Computed values

- α-cristobalite SiO2(101) with 4.9 single silanols per nm², etch step (*O)3Ge(OH) + HF(g) → (*O)3GeF + H2O(g) (HF replacing OH; Ge in place of the reacting Si atom), 1.63 nm² cell: transition-state theory on RPBE//r2SCAN+rVV10 (remark: r2SCAN+rVV10 missed its lab check on barriers) log10 of the rate of crossing the barrier in s⁻¹ (from the gas at 1 Torr, per free site, 25 °C) -8.5, log10 of the rate of crossing the barrier in s⁻¹ (from the gas at 1 Torr, per free site, 250 °C) -3.9, log10 of the rate of crossing the barrier in s⁻¹ (from the gas at 1 Torr, per free site, 600 °C) -1.4, log10 of the rate constant of crossing the barrier in s⁻¹ (from the adsorbed state, 25 °C) -3.9, log10 of the rate constant of crossing the barrier in s⁻¹ (from the adsorbed state, 250 °C) 3.1, log10 of the rate constant of crossing the barrier in s⁻¹ (from the adsorbed state, 600 °C) 6.8
- amorphous InGaZnO4 generated with a cooling rate of 3 K/ps, O atom (bonded to 1 In, 1 Ga and 1 Zn; 3.18 Å from the defect) at an O vacancy holding one H (charge +1; as H on metal; the missing O was bonded to 3 In and 1 Zn; nearest metals In at 2.1 Å, In at 2.1 Å, In at 2.5 Å, Zn at 2.7 Å and Ga at 3.1 Å): HSE06 on r2SCAN geometries (remark: such values missed their lab check; a learned potential made the glass) quadrupole coupling C_Q of ¹⁷O 4.64 MHz